Computed values

Calculations on the gallium-boron pair (GaAl–BAl) in wurtzite AlN in P63mc, No. 186 (charge +1, spin 1/2, about C1 symmetry, nucleus: N with 4 Al at 1.87 to 1.90 Å, 2.9 Å from the atom with the most spin, the lower in isotropic coupling's size of 2 such) with r2SCAN on HSE06 geometries yield a ¹⁴N quadrupole coupling constant e²qQ/h of 0.14 MHz and a site spin magnetisation (Voronoi-cell integration) of 0.043 electrons.